ZnGaScO4 in #160 / PBEsol (remark: without LO-TO splitting) / highest optical phonon frequency at Γ 647 1/cm
InGaAs2O8 in C2 / PBEsol / low-frequency dielectric constant 6.1